tetragonal AuPd₃Fe₄ in I4/mmm; r2SCAN meta-GGA; net magnetic moment μ 1.70 μB/atom
Y4Bi3O6F9 in Pc; r2SCAN meta-GGA; net magnetic moment μ 0.00 μB/atom
tetragonal Ni₄Fe in I4/m; r2SCAN meta-GGA; net magnetic moment μ 1.16 μB/atom [experiment: Ni0.8Fe0.2 (alloy, Fm-3m): saturation moment per atom 1 μB]
hexagonal V₅P₃N in P6₃/mcm; r2SCAN meta-GGA; net magnetic moment μ 0.00 μB/atom
tetragonal BePt₅Rh₂TiSi in I4mm; r2SCAN meta-GGA; net magnetic moment μ 0.00 μB/atom
TlIO3 in R3m; r2SCAN meta-GGA; net magnetic moment μ 0.00 μB/atom
monoclinic Ga₇AsN₈ in Cm; r2SCAN+rVV10; net magnetic moment μ 0.00 μB/atom
orthorhombic BeAu₂ in Pnnm; r2SCAN meta-GGA; net magnetic moment μ 0.00 μB/atom